r2SCAN+rVV10 run on diamond(100)-(2×1), with one H on each dimer atom, after adsorbing 4.0 HCl per nm², 1.01 nm² cell (remark: a rebuilt layer, which a real surface needn't reach) finished: mean Bader charge (added Cl bonded to 1 H) = -0.36 e, mean Cl-H bond length (added Cl bonded to 1 H) = 1.305 Å
r2SCAN+rVV10 run on F-covered (23.0 per nm²) rearranged C54-TiSi2(001), starting from the bare surface, A = 1.57 nm² per surface cell (remark: a rebuilt layer, which a real surface needn't reach; r2SCAN+rVV10's magnetism here may be an artefact) finished: mean Bader charge (added F bonded to 1 Si) = -0.85 e, mean F-Si bond length (added F bonded to 1 Si) = 1.571 Å
r2SCAN+rVV10 run on GaN(10-10), with one F on each top Ga and one H on each top N, after adsorbing 2.0 HF per nm², 0.99 nm² cell finished: mean Bader charge (added H bonded to 1 F) = 0.76 e, mean H-F bond length (added H bonded to 1 F) = 0.946 Å
r2SCAN+rVV10 run on initially bare anatase TiO2(001), after adsorbing 10.9 HF per nm², 1.28 nm² cell (remark: a rebuilt layer, which a real surface needn't reach; the starting surface has a lower form) finished: mean Bader charge (added F bonded to 1 Ti) = -0.67 e, mean F-Ti bond length (added F bonded to 1 Ti) = 1.816 Å
r2SCAN+rVV10 run on HCl-covered hexagonal La2O3(0001) (1.7 HCl per nm², starting from the bare surface), A = 1.20 nm² per surface cell finished: mean Bader charge (added H bonded to 1 O) = 0.56 e, mean H-O bond length (added H bonded to 1 O) = 0.964 Å
r2SCAN+rVV10 run on initially bare Ag(111), after adsorbing 10.4 F per nm², 0.86 nm² cell (remark: a rebuilt layer, which a real surface needn't reach) finished: mean Bader charge (added F bonded to 3 Ag) = -0.70 e, mean F-Ag bond length (added F bonded to 3 Ag) = 2.302 Å
r2SCAN+rVV10 run on H-adsorbed NbN(100) (θ = 7.7 H/nm², initially adsorbate-free surface), A = 0.78 nm² per surface cell (remark: a rebuilt layer, which a real surface needn't reach) finished: mean Bader charge (added H bonded to 1 N) = 0.40 e, mean H-N bond length (added H bonded to 1 N) = 1.020 Å
r2SCAN+rVV10 run on I/Al(100) with 3.1 I atoms nm⁻² adsorbed on the originally clean surface, A = 1.27 nm² per surface cell (remark: a rebuilt layer, which a real surface needn't reach) finished: mean Bader charge (added I bonded to 2 Al) = -0.74 e, mean I-Al bond length (added I bonded to 2 Al) = 2.742 Å
r2SCAN+rVV10 run on H-adsorbed GaAs(110) (θ = 3.0 H/nm², initially adsorbate-free surface), A = 1.35 nm² per surface cell finished: mean Bader charge (added H bonded to 1 Ga) = -0.34 e, mean H-Ga bond length (added H bonded to 1 Ga) = 1.550 Å
r2SCAN+rVV10 run on β-Si3N4(10-10) with surface densities of 4.5 nm⁻² NH2 and 4.5 nm⁻² NH, following replacement of 0.8 nm⁻² NH2 with F, A = 1.32 nm² per surface cell finished: mean Bader charge (added F bonded to 1 Si) = -0.89 e, mean F-Si bond length (added F bonded to 1 Si) = 1.617 Å
r2SCAN+rVV10 run on Br/Nb(110) with 4.3 Br atoms nm⁻² adsorbed on the originally clean surface, A = 0.92 nm² per surface cell finished: mean Bader charge (added Br bonded to 3 Nb) = -0.66 e, mean Br-Nb bond length (added Br bonded to 3 Nb) = 2.729 Å
r2SCAN+rVV10 run on initially bare amorphous Al2O3, after replacing 2.7 O per nm² by S, 1.11 nm² cell (remark: a rebuilt layer, which a real surface needn't reach; one patch of a glass that a learned potential made) finished: mean Bader charge (added S bonded to 2 Al) = -1.55 e, mean S-Al bond length (added S bonded to 2 Al) = 2.197 Å